{"formula": "WZr₄C₅", "sg": "R3̄m, No. 166", "case": "+2% biaxial strain in the (0001) plane", "xc": "LDA (VWN)", "near-Fermi-level density of states (DOS, window half-width ≈ 0.2 eV) [states/eV per atom]": 0.249}
{"formula": "Sn₂Cu₃Ni₃", "sg": "R3̄m, No. 166", "case": "at 16 GPa", "xc": "AM05", "near-Fermi-level density of states (DOS, window half-width ≈ 0.2 eV) [states/eV per atom]": 0.386}